First-principles data

Q: What does LAK on r²SCAN geometries give for a Zn atom (neighbours O at 1.89, 1.89, 2.15 and 2.32 Å; nearest metal Ga at 2.79 Å; 4.29 Å from the defect) at an O vacancy (charge +1; the missing O was bonded to 1 In and 2 Ga; nearest metals Ga at 1.7 Å, Ga at 2.2 Å, In at 2.5 Å, Ga at 3.1 Å and Ga at 3.4 Å) in amorphous multicomponent oxide with In, Ga and Zn cations in a mole ratio of 1:4:1 (remark: not checked against measurements; a learned potential made the glass; the isotropic part lacks core polarization; this form is never the stable one in HSE06)?
A: The isotropic ⁶⁷Zn hyperfine coupling is 14.3 MHz, the principal ⁶⁷Zn hyperfine value (smallest in size) is 13.6 MHz, the principal ⁶⁷Zn hyperfine value (middle in size) is 14.2 MHz and the principal ⁶⁷Zn hyperfine value (largest in size) is 15.0 MHz.

Q: What does LAK on r²SCAN geometries give for a Zn atom (neighbours O at 1.89, 1.94 and 1.98 Å; nearest metal Zn at 2.72 Å; 1.92 Å from the defect) with the most spin in its sphere at an O vacancy (charge +1; the missing O was bonded to 4 Zn; nearest metals Zn at 1.9 Å, Zn at 1.9 Å, Zn at 2.0 Å, Zn at 2.4 Å and Zn at 3.4 Å) in amorphous In-Zn oxide (In:Zn = 1:2) (remark: not checked against measurements; a learned potential made the glass; it may ionize in a larger cell; the isotropic part lacks core polarization; this form is never the stable one in HSE06)?
A: The isotropic ⁶⁷Zn hyperfine coupling is 113 MHz, the principal ⁶⁷Zn hyperfine value (smallest in size) is 103 MHz, the principal ⁶⁷Zn hyperfine value (middle in size) is 108 MHz and the principal ⁶⁷Zn hyperfine value (largest in size) is 127 MHz.